crystal & symmetry & method & result \\
\hline
Mg6PtAg5 & #65 & DFT-r2SCAN & d_NN(Mg–Pt) 2.75 Å; d_NN(Mg–Ag) 2.79 Å \\
K2NiMnS4 & #70 & DFT-r2SCAN & d_NN(Mn–S) 2.19 Å; d_NN(Ni–S) 2.20 Å; d_NN(K–S) 3.35 Å \\
KVO2(HPO4) & #61 & DFT-r2SCAN & d_NN(H–O) 1.02 Å; d_NN(P–O) 1.50 Å; d_NN(V–O) 1.59 Å; d_NN(K–O) 2.75 Å \\
ordered In1.5Ga0.5Sn & #65 & DFT-r2SCAN & d_NN(In–Ga) 2.89 Å; d_NN(Ga–Sn) 3.04 Å; distance between nearest indium atoms 3.10 Å \\
IrCuZn2 & #59 & DFT-r2SCAN & d_NN(Ir–Zn) 2.60 Å; d_NN(Cu–Zn) 2.61 Å \\
Pr3Os4Ge13 & #223 & DFT-r2SCAN & d_NN(Os–Ge) 2.51 Å; distance between nearest germanium atoms 2.64 Å; d_NN(Pr–Os) 3.24 Å \\
TiGeSe & P4/nmm & DFT-r2SCAN & distance between nearest germanium atoms 2.54 Å; d_NN(Ti–Se) 2.70 Å \\
VCuZn & #67 & DFT-r2SCAN & distance between nearest copper atoms 2.53 Å; distance between nearest vanadium atoms 2.53 Å; distance between nearest zinc atoms 2.53 Å \\
Be3(AsO4)2·2H2O & #15 & DFT-r2SCAN & d_NN(H–O) 0.97 Å; d_NN(Be–O) 1.59 Å; d_NN(As–O) 1.67 Å \\
C9H21Bi & #7 & r2SCAN+rVV10 & d_NN(C–H) 1.09 Å; d_NN(C–Bi) 2.30 Å \\
LiFeGe2O6 & #15 & r2SCAN+U & d_NN(Ge–O) 1.72 Å; d_NN(Fe–O) 1.90 Å; d_NN(Li–O) 2.09 Å \\
Hf3Pt2AuZn3 & P-62m & DFT-r2SCAN & d_NN(Au–Zn) 2.61 Å; d_NN(Pt–Zn) 2.66 Å; d_NN(Hf–Pt) 2.79 Å \\
Pd2CuSn & #59 & DFT-r2SCAN & d_NN(Pd–Cu) 2.72 Å; d_NN(Pd–Sn) 2.73 Å \\
LiBaUTe3 & #63 & r2SCAN+rVV10 & d_NN(Li–Te) 2.76 Å; d_NN(U–Te) 3.14 Å; d_NN(Ba–Te) 3.47 Å \\
Cs3Ag(PO4)2 & #12 & DFT-r2SCAN & d_NN(P–O) 1.50 Å; d_NN(Ag–O) 2.00 Å; d_NN(Cs–O) 2.98 Å \\
Ba2CaCu2MoO8 & #123 & r2SCAN+U & d_NN(Mo–O) 1.86 Å; d_NN(Cu–O) 1.95 Å; d_NN(Ca–O) 2.49 Å; d_NN(Ba–O) 2.75 Å \\
Gd2Co3Ga9 & #63 & DFT-r2SCAN & d_NN(Co–Ga) 2.49 Å; d_NN(Gd–Ga) 2.96 Å \\
MnCu3 & I4/mmm & DFT-r2SCAN & distance between nearest copper atoms 2.59 Å; d_NN(Mn–Cu) 2.59 Å \\
Zr4AuZn3 & #25 & DFT-r2SCAN & distance between nearest zinc atoms 2.59 Å; d_NN(Au–Zn) 2.64 Å; d_NN(Zr–Zn) 2.85 Å; d_NN(Zr–Au) 2.88 Å \\
K3Ag2CeBr9 & #164 & r2SCAN+rVV10 & d_NN(Ag–Br) 2.72 Å; d_NN(Ce–Br) 2.78 Å; d_NN(K–Br) 3.33 Å \\
Y6GaSe5 & #12 & DFT-r2SCAN & d_NN(Y–Ga) 2.81 Å; d_NN(Y–Se) 2.90 Å \\
C6H13NO2 & #1 & r2SCAN+rVV10 & d_NN(H–N) 1.03 Å; d_NN(C–H) 1.09 Å; d_NN(C–O) 1.26 Å \\
CsMoO2(PO4) & #70 & DFT-r2SCAN & d_NN(P–O) 1.52 Å; d_NN(Mo–O) 1.70 Å; d_NN(Cs–O) 3.00 Å \\
InTiSnCl6 & #5 & r2SCAN+U+rVV10 & d_NN(Ti–Cl) 2.37 Å; d_NN(Sn–Cl) 2.65 Å; d_NN(In–Cl) 2.98 Å \\